DFT results

PET-OMat-S (machine-learned potential) predicts that RuBiFe2O6 in R3 (remark: without LO-TO splitting) has a highest Γ-point phonon frequency of 547 cm⁻¹.